Calculated properties

r2SCAN predicts that GeSe6Sn5 (space group #12) has a calculated E_gap of 0.00 eV.

HSE06 gives AlAs5B2Ga2 (space group #160) a calculated E_gap of 0.84 eV.

SOGGA predicts that Ta4FeP (tantalum iron phosphide) (space group #124) has a calculated E_gap of 0.00 eV.

LDA predicts that intermetallic W4CuAgGa2 (space group #6) (biaxial ε_∥ = +3%, (001) plane) has a calculated E_gap of 0.00 eV.

BEEF-vdW predicts that In3Se4 (indium selenide) (space group #166) (under an applied pressure of 4 GPa) has a calculated E_gap of 0.00 eV. When In3Se4 (phase not stated) is measured, the optical gap is 0.55 eV (approximate, self-doped n-type).

HISS predicts that HfVMo2N2 (hafnium vanadium molybdenum nitride) (space group #38) has a calculated E_gap of 0.00 eV.

DD-r²SCANH gives C5FeO5 (space group #15) (under an applied pressure of 2 GPa) a calculated E_gap of 6.42 eV.

WC gives SrCu6As2 (strontium copper arsenide) (space group #123) a calculated E_gap of 0.00 eV.

v2-sregTM gives Ba2Nb5O9 (space group P4/mmm) (+1.5% biaxial strain in the (100) plane) a calculated E_gap of 0.00 eV.

HSE06 predicts that Tl2NbO3F (space group I4mm) (-1.5% uniaxial strain along [100]) has a calculated E_gap of 2.93 eV.

PBEsol+DMFT predicts that ReFeRhGe (rhenium iron rhodium germanide) (space group #216) has a calculated E_gap of 0.00 eV.

PBEsol+DMFT gives ZrTiCo2 (space group Fm-3m) (-1.6% biaxial strain in the (111) plane) a calculated E_gap of 0.00 eV.